First-principles data

Formula	Symmetry	Case	Functional	Static permittivity, as AMSET was given it	Polar phonon's effective energy [meV]
Ag2CuTaTe4	P-42m	temperature: 600, bands: hse06, carriers: electrons, doping: 19	phonons at Γ and the response to a field (r2SCAN)	7.5	13